DFT results

[DFT (LDA)] wurtzite-structure ZnO containing 16.7 at.% lithium and 16.7 at.% yttrium relative to total cations, stress-free, one quasi-random Zn32Li8Y8O48 cell, single domain (remark: not checked against measurements): elastic stiffness C11 = 153 GPa, elastic stiffness C12 = 105 GPa, elastic stiffness C13 = 93 GPa, elastic stiffness C33 = 166 GPa, elastic stiffness C44 = 37 GPa
[hybrid DFT (HSE06)] wurtzite AlN with In on 4.17% of the cation sites, stress-free, one quasi-random Al46In2N48 cell, single domain (remark: not checked against measurements): elastic stiffness C11 = 396 GPa, elastic stiffness C12 = 139 GPa, elastic stiffness C13 = 109 GPa, elastic stiffness C33 = 376 GPa, elastic stiffness C44 = 118 GPa
[hybrid DFT (HSE06)] polar Pca2₁ ZrO2 containing Cd on 6.25% of cation sites together with compensating O-site vacancies on 3.12% of O sites, stress-free, one quasi-random Zr30Cd2O62 cell, single domain, axis 1 the long one and 3 along the polarization as counted from fluorite (remark: not checked against measurements): elastic stiffness C11 = 325 GPa, elastic stiffness C22 = 366 GPa, elastic stiffness C33 = 373 GPa, elastic stiffness C23 = 128 GPa, elastic stiffness C13 = 104 GPa, elastic stiffness C12 = 129 GPa
[DFT (LDA)] wurtzite AlN with 4.17% Lu on the cation sublattice, stress-free, one quasi-random Al46Lu2N48 cell, single domain (remark: not checked against measurements): elastic stiffness C11 = 377 GPa, elastic stiffness C12 = 143 GPa, elastic stiffness C13 = 118 GPa, elastic stiffness C33 = 344 GPa, elastic stiffness C44 = 110 GPa
[DFT (LDA)] polar orthorhombic (Pca21) ZrO2 with Mg on 3.12% of the cation sites and compensating vacancies on 1.56% of the O sites, (001) film at -2% biaxial strain, one quasi-random Zr31MgO63 cell, single domain, axis 1 the long one and 3 along the polarization as counted from fluorite (remark: not checked against measurements): elastic stiffness C11 = 430 GPa, elastic stiffness C22 = 389 GPa, elastic stiffness C33 = 412 GPa, elastic stiffness C23 = 154 GPa, elastic stiffness C13 = 148 GPa, elastic stiffness C12 = 208 GPa
[DFT (LDA)] polar orthorhombic (Pca21) HfO2 with Si on 6.25% of the cation sites, with the dopants filling adjacent cation planes in turn, normal to the polar phase's c axis, stress-free, Hf30Si2O64 cell, single domain, axis 1 the long one and 3 along the polarization as counted from fluorite (remark: not checked against measurements): elastic stiffness C11 = 363 GPa, elastic stiffness C22 = 394 GPa, elastic stiffness C33 = 403 GPa, elastic stiffness C23 = 140 GPa, elastic stiffness C13 = 123 GPa, elastic stiffness C12 = 146 GPa
[r²SCAN+rVV10] polar Pca2₁ Hf0.5Zr0.5O2 containing Ga on 6.25% of cation sites together with compensating O-site vacancies on 1.56% of O sites, stress-free, one quasi-random Hf15Zr15Ga2O63 cell, single domain, axis 1 the long one and 3 along the polarization as counted from fluorite (remark: not checked against measurements): elastic stiffness C11 = 338 GPa, elastic stiffness C22 = 392 GPa, elastic stiffness C33 = 397 GPa, elastic stiffness C23 = 133 GPa, elastic stiffness C13 = 104 GPa, elastic stiffness C12 = 134 GPa
[DFT (LDA)] polar orthorhombic (Pca21) Hf0.5Zr0.5O2 with Al on 6.25% of the cation sites and compensating vacancies on 1.56% of the O sites, (001) film at -1% biaxial strain, one quasi-random Hf15Zr15Al2O63 cell, single domain, axis 1 the long one and 3 along the polarization as counted from fluorite (remark: not checked against measurements): elastic stiffness C11 = 403 GPa, elastic stiffness C22 = 411 GPa, elastic stiffness C33 = 422 GPa, elastic stiffness C23 = 150 GPa, elastic stiffness C13 = 133 GPa, elastic stiffness C12 = 177 GPa
[DFT-PBEsol] wurtzite GaN with 33.3% Sc on the cation sublattice, (0001) film at -1% biaxial strain, one quasi-random Ga32Sc16N48 cell, single domain (remark: not checked against measurements): elastic stiffness C11 = 281 GPa, elastic stiffness C12 = 144 GPa, elastic stiffness C13 = 124 GPa, elastic stiffness C33 = 247 GPa, elastic stiffness C44 = 68 GPa
[r²SCAN+rVV10] polar orthorhombic (Pca21) HfO2 with Y on 12.5% of the cation sites, Ti on 6.25% of the cation sites and compensating vacancies on 3.12% of the O sites, stress-free, one quasi-random Hf26Y4Ti2O62 cell, single domain, axis 1 the long one and 3 along the polarization as counted from fluorite (remark: not checked against measurements; the polar phase is strongly distorted): elastic stiffness C11 = 369 GPa, elastic stiffness C22 = 401 GPa, elastic stiffness C33 = 403 GPa, elastic stiffness C23 = 133 GPa, elastic stiffness C13 = 114 GPa, elastic stiffness C12 = 148 GPa
[DFT (r2SCAN)] wurtzite AlN with 33.3% La on the cation sublattice, (0001) film at -2% biaxial strain, one quasi-random Al32La16N48 cell, single domain (remark: not checked against measurements): elastic stiffness C11 = 218 GPa, elastic stiffness C12 = 127 GPa, elastic stiffness C13 = 102 GPa, elastic stiffness C33 = 236 GPa, elastic stiffness C44 = 40 GPa
[DFT-PBEsol] Pca2₁ Hf0.5Zr0.5O2 with 6.25% Ce on the cation sites, (001) film at -2% biaxial strain, one quasi-random Hf15Zr15Ce2O64 cell, single domain, axis 1 the long one and 3 along the polarization as counted from fluorite (remark: not checked against measurements): elastic stiffness C11 = 429 GPa, elastic stiffness C22 = 388 GPa, elastic stiffness C33 = 403 GPa, elastic stiffness C23 = 150 GPa, elastic stiffness C13 = 143 GPa, elastic stiffness C12 = 194 GPa
[DFT (LDA)] wurtzite-structure GaN containing 16.7 at.% calcium and 16.7 at.% titanium relative to total cations, (0001) film at -2% biaxial strain, one quasi-random Ga32Ca8Ti8N48 cell, single domain (remark: not checked against measurements): elastic stiffness C11 = 277 GPa, elastic stiffness C12 = 146 GPa, elastic stiffness C13 = 125 GPa, elastic stiffness C33 = 280 GPa, elastic stiffness C44 = 58 GPa
[r²SCAN+rVV10] yttrium- and gadolinium-doped Pca2_1 HfO2 with the two dopants on 3.12% and 3.12% of the cation sites respectively and 1.56% of the O sites vacant for charge compensation, stress-free, one quasi-random Hf30YGdO63 cell, single domain, axis 1 the long one and 3 along the polarization as counted from fluorite (remark: not checked against measurements): elastic stiffness C11 = 387 GPa, elastic stiffness C22 = 394 GPa, elastic stiffness C33 = 388 GPa, elastic stiffness C23 = 128 GPa, elastic stiffness C13 = 117 GPa, elastic stiffness C12 = 152 GPa
[DFT (LDA)] Al- and Nb-codoped o-HfO2 (Pca2₁), Al at 6.25% and Nb at 6.25% of the cation sublattice, (001) film at -2% biaxial strain, one quasi-random Hf28Al2Nb2O64 cell, single domain, axis 1 the long one and 3 along the polarization as counted from fluorite (remark: not checked against measurements): elastic stiffness C11 = 468 GPa, elastic stiffness C22 = 415 GPa, elastic stiffness C33 = 425 GPa, elastic stiffness C23 = 159 GPa, elastic stiffness C13 = 146 GPa, elastic stiffness C12 = 206 GPa
[DFT (r2SCAN)] wurtzite Al0.67Sc0.33N with 8.33% In on the cation sublattice, stress-free, one quasi-random Al28Sc16In4N48 cell, single domain (remark: not checked against measurements): elastic stiffness C11 = 295 GPa, elastic stiffness C12 = 143 GPa, elastic stiffness C13 = 127 GPa, elastic stiffness C33 = 214 GPa, elastic stiffness C44 = 94 GPa
[DFT (LDA)] wurtzite-structure ZnO containing 16.7 at.% lithium and 16.7 at.% scandium relative to total cations, stress-free, one quasi-random Zn32Li8Sc8O48 cell, single domain (remark: not checked against measurements): elastic stiffness C11 = 178 GPa, elastic stiffness C12 = 115 GPa, elastic stiffness C13 = 101 GPa, elastic stiffness C33 = 137 GPa, elastic stiffness C44 = 41 GPa
[DFT (r2SCAN)] B4 Al0.75Sc0.25N with 2.08% P occupancy of the anion site, stress-free, one quasi-random Al36Sc12PN47 cell, single domain (remark: not checked against measurements): elastic stiffness C11 = 325 GPa, elastic stiffness C12 = 146 GPa, elastic stiffness C13 = 122 GPa, elastic stiffness C33 = 251 GPa, elastic stiffness C44 = 104 GPa
[DFT (r2SCAN)] Y- and Mo-codoped o-ZrO2 (Pca2₁), Y at 12.5% and Mo at 6.25% of the cation sublattice, stress-free, one quasi-random Zr26Y4Mo2O64 cell, single domain, axis 1 the long one and 3 along the polarization as counted from fluorite (remark: not checked against measurements): elastic stiffness C11 = 267 GPa, elastic stiffness C22 = 337 GPa, elastic stiffness C33 = 342 GPa, elastic stiffness C23 = 108 GPa, elastic stiffness C13 = 75 GPa, elastic stiffness C12 = 98 GPa
[DFT (LDA)] wurtzite-structure Al0.75Sc0.25N with 6.25% anion-site occupancy by oxygen and 2.08% charge-compensating metal-site vacancies, (0001) film at -1% biaxial strain, one quasi-random Al35Sc12N45O3 cell, single domain (remark: not checked against measurements): elastic stiffness C11 = 321 GPa, elastic stiffness C12 = 159 GPa, elastic stiffness C13 = 129 GPa, elastic stiffness C33 = 259 GPa, elastic stiffness C44 = 91 GPa
[DFT-PBEsol] wurtzite GaN with 8.33% Lu on the cation sublattice, stress-free, one quasi-random Ga44Lu4N48 cell, single domain (remark: not checked against measurements): elastic stiffness C11 = 312 GPa, elastic stiffness C12 = 128 GPa, elastic stiffness C13 = 104 GPa, elastic stiffness C33 = 324 GPa, elastic stiffness C44 = 83 GPa
[DFT (LDA)] polar orthorhombic (Pca21) ZrO2 with La on 6.25% of the cation sites and compensating vacancies on 1.56% of the O sites, (001) film at +1% biaxial strain, one quasi-random Zr30La2O63 cell, single domain, axis 1 the long one and 3 along the polarization as counted from fluorite (remark: not checked against measurements): elastic stiffness C11 = 331 GPa, elastic stiffness C22 = 354 GPa, elastic stiffness C33 = 336 GPa, elastic stiffness C23 = 120 GPa, elastic stiffness C13 = 110 GPa, elastic stiffness C12 = 128 GPa
[r²SCAN+rVV10] polar Pca2₁ Hf0.5Zr0.5O2 containing Sc on 12.5% of cation sites together with compensating O-site vacancies on 3.12% of O sites, (001) film at +2% biaxial strain, one quasi-random Hf14Zr14Sc4O62 cell, single domain, axis 1 the long one and 3 along the polarization as counted from fluorite (remark: not checked against measurements): elastic stiffness C11 = 257 GPa, elastic stiffness C22 = 352 GPa, elastic stiffness C33 = 366 GPa, elastic stiffness C23 = 109 GPa, elastic stiffness C13 = 81 GPa, elastic stiffness C12 = 75 GPa
[DFT (r2SCAN)] polar Pca2₁ Hf0.5Zr0.5O2 containing Y on 6.25% of cation sites together with compensating O-site vacancies on 1.56% of O sites, stress-free, one quasi-random Hf15Zr15Y2O63 cell, single domain, axis 1 the long one and 3 along the polarization as counted from fluorite (remark: not checked against measurements): elastic stiffness C11 = 354 GPa, elastic stiffness C22 = 384 GPa, elastic stiffness C33 = 383 GPa, elastic stiffness C23 = 127 GPa, elastic stiffness C13 = 108 GPa, elastic stiffness C12 = 140 GPa
[DFT-PBEsol] wurtzite-structure GaN containing 25 at.% zinc and 12.5 at.% niobium relative to total cations, stress-free, one quasi-random Ga30Zn12Nb6N48 cell, single domain (remark: not checked against measurements): elastic stiffness C11 = 281 GPa, elastic stiffness C12 = 125 GPa, elastic stiffness C13 = 102 GPa, elastic stiffness C33 = 284 GPa, elastic stiffness C44 = 69 GPa
[hybrid DFT (HSE06)] polar orthorhombic (Pca21) Hf0.5Zr0.5O2 with Gd on 6.25% of the cation sites, Ce on 3.12% of the cation sites and compensating vacancies on 1.56% of the O sites, stress-free, one quasi-random Zr15Hf14Gd2CeO63 cell, single domain, axis 1 the long one and 3 along the polarization as counted from fluorite (remark: not checked against measurements): elastic stiffness C11 = 338 GPa, elastic stiffness C22 = 390 GPa, elastic stiffness C33 = 388 GPa, elastic stiffness C23 = 128 GPa, elastic stiffness C13 = 106 GPa, elastic stiffness C12 = 133 GPa
[r²SCAN+rVV10] wurtzite ZnS with Cd on 25% of the cation sites, stress-free, one quasi-random Zn36Cd12S48 cell, single domain (remark: not checked against measurements): elastic stiffness C11 = 115 GPa, elastic stiffness C12 = 60 GPa, elastic stiffness C13 = 49 GPa, elastic stiffness C33 = 135 GPa, elastic stiffness C44 = 24 GPa
[DFT (LDA)] polar Pca2₁ Hf0.5Zr0.5O2 containing Gd on 12.5% of cation sites together with compensating O-site vacancies on 3.12% of O sites, (001) film at 0% biaxial strain, one quasi-random Hf14Zr14Gd4O62 cell, single domain, axis 1 the long one and 3 along the polarization as counted from fluorite (remark: not checked against measurements): elastic stiffness C11 = 357 GPa, elastic stiffness C22 = 385 GPa, elastic stiffness C33 = 386 GPa, elastic stiffness C23 = 141 GPa, elastic stiffness C13 = 135 GPa, elastic stiffness C12 = 158 GPa
[r²SCAN+rVV10] Gd- and Nb-codoped o-HfO2 (Pca2₁), Gd at 6.25% and Nb at 6.25% of the cation sublattice, stress-free, one quasi-random Hf28Gd2Nb2O64 cell, single domain, axis 1 the long one and 3 along the polarization as counted from fluorite (remark: not checked against measurements): elastic stiffness C11 = 386 GPa, elastic stiffness C22 = 404 GPa, elastic stiffness C33 = 388 GPa, elastic stiffness C23 = 131 GPa, elastic stiffness C13 = 115 GPa, elastic stiffness C12 = 150 GPa
[hybrid DFT (HSE06)] wurtzite GaN with B on 4.17% of the cation sites, stress-free, one quasi-random Ga46B2N48 cell, single domain (remark: not checked against measurements): elastic stiffness C11 = 377 GPa, elastic stiffness C12 = 135 GPa, elastic stiffness C13 = 99 GPa, elastic stiffness C33 = 412 GPa, elastic stiffness C44 = 104 GPa
[DFT-PBEsol] wurtzite AlN with 8.33% In on the cation sublattice, (0001) film at +3% biaxial strain, one quasi-random Al44In4N48 cell, single domain (remark: not checked against measurements): elastic stiffness C11 = 311 GPa, elastic stiffness C12 = 94 GPa, elastic stiffness C13 = 102 GPa, elastic stiffness C33 = 263 GPa, elastic stiffness C44 = 112 GPa
[DFT-PBEsol] wurtzite GaN with 16.7% In on the cation sublattice, (0001) film at 0% biaxial strain, one quasi-random Ga40In8N48 cell, single domain (remark: not checked against measurements): elastic stiffness C11 = 314 GPa, elastic stiffness C12 = 124 GPa, elastic stiffness C13 = 94 GPa, elastic stiffness C33 = 344 GPa, elastic stiffness C44 = 82 GPa